crystal, space group, system, functional, DOS within ~0.2 eV of EF [states/eV per atom]
(110)-oriented Al3CuPd4 surface, P4/mmm, 4.3 Å film, HSE06, 0.328